Calculated properties

Au2 Ir1 Mg3 (P4/mmm), (1 1 0) facet, film thickness 4.4 Å by HSE06 => vacuum work function 3.62 eV
C1 Si1 Ti3, (001)-oriented film, film thickness ~12 Å, plane indexed on the ordered lattice by optB88-vdW => vacuum work function 3.98 eV
Ni5Sn (Cmmm), (100) surface, 7.3 Å film by PBEsol => vacuum work function 4.84 eV
Pt2Ag (P-3m1), (10-10) surface, 11.9 Å film by optB88-vdW => vacuum work function 5.44 eV
Pd1 Si3 Sr1 (I4mm), (1 0 0) facet, film thickness 10.7 Å by HSE06 => vacuum work function 3.74 eV
Ti4MoN4 (I4/m), (100) surface, 9.9 Å film by HISS => vacuum work function 2.77 eV
Mg3Au4Zn (P4/mmm), (110) surface, 4.6 Å film by r2SCAN+SOC => vacuum work function 4.10 eV
CrMn2Si (Fm-3m), (110) surface, 7.8 Å film by PBEsol (remark: doubtful) => vacuum work function 4.87 eV
Zr3TiMo2N6 (C2/m), (100) surface, 15.5 Å film by HSE06 => vacuum work function 3.93 eV
Sn1 Ti2 (I4/mmm), (0 0 1) facet, film thickness 9.0 Å by r2SCAN+SOC => vacuum work function 3.51 eV
S1 Sc1 Se1 (P21), (1 0 0) facet, film thickness 3.7 Å by r²SCAN (remark: doubtful: the cell's symmetry or starting geometry may have kept it from a lower structure) => vacuum work function 4.63 eV
As2 S1 Sc3 (P-3m1), (10-10) facet, film thickness 16.3 Å by HSE06 => vacuum work function 3.93 eV
Ta2CSb2 (R-3m), sheet, 2 layers by r2SCAN+D3(BJ) (remark: doubtful) => vacuum work function 4.48 eV
Ba1 O3 Rh1 Sr1 (C2/m), (1 0 0) facet, film thickness 19.6 Å by r²SCAN => vacuum work function 2.19 eV
Pd1 Sb2 Zr1, (100)-oriented film, film thickness ~8 Å, plane indexed on the ordered lattice by rVV10 => vacuum work function 4.49 eV
Ba1 Cu2 Si1 (P63/mmc), (10-10) facet, film thickness 3.6 Å by optB88-vdW (remark: doubtful) => vacuum work function 3.41 eV
Hf1 Sc1 Sn1, (100)-oriented film, ~8 Å slab cut parallel to {110} of the tetragonal parent structure, with Lu occupying the outermost Sc sites by HSE12 => vacuum work function 4.00 eV
Ag1 Mg1 Sn1 (F-43m), (1 1 0) facet, film thickness 4.6 Å by HSE06 => vacuum work function 4.19 eV
Nb1 Pt2, (110)-oriented film, film thickness ~10 Å by WC => vacuum work function 4.89 eV
Ag1 Ga1 Sr2 (Amm2), (0 1 0) facet, film thickness 9.1 Å by MS0 => vacuum work function 2.77 eV
Ca3 Ge1 In3 Pd2 (P-62m), (10-10) facet, film thickness 13.1 Å by HSE06 => vacuum work function 3.07 eV
BaMg2AgSi (I4mm), (100) surface, 4.5 Å film by PBEsol => vacuum work function 2.45 eV
Al1 La3 O1 (Cmcm), (1 0 0) facet, film thickness 5.7 Å by PBEsol => vacuum work function 2.47 eV
Cr1 Ge1 Zr1 (P-62m), (10-10) facet, film thickness 5.8 Å by HSE06 (remark: doubtful) => vacuum work function 3.59 eV
Pt1 Si2 Y3 Zn3 (P-62m), (10-10) facet, film thickness 11.7 Å by HSE06 => vacuum work function 2.99 eV
Pd7Ni5, (100) film, about 11 Å thick by BEEF-vdW => vacuum work function 5.16 eV
ZrTa2WC4 (I-4m2), (100) surface, 6.7 Å film by r²SCAN => vacuum work function 3.28 eV
Hf2RhZn, (110) film, about 9 Å thick, with Au for the outermost Rh by HSE06 => vacuum work function 4.48 eV
Co3 Fe2 Ga1 (P-3m1), (10-10) facet, film thickness 10.3 Å by HSE06 => vacuum work function 4.03 eV
HfAs (Cmcm), (010) surface, 9.7 Å film by HSE12s => vacuum work function 4.47 eV
Sb5Se5S2 (C2/m), (100) surface, 6.6 Å film by HSE06 => vacuum work function 4.99 eV
Co1 Fe2 Ni1 Pt2 (P4mm), (1 1 0) facet, film thickness 3.7 Å by r²SCAN => vacuum work function 4.90 eV